## tetragonal SrIr₄Ga₃Bi (P4/nmm)
r2SCAN meta-GGA results
modulus of rigidity (G): 53 GPa
E-modulus: 132 GPa

## rhombohedral CsBaBi₂Nb₃O₁₂ (R32)
GGA-PBEsol results
volume per atom: 18.1 Å³ per atom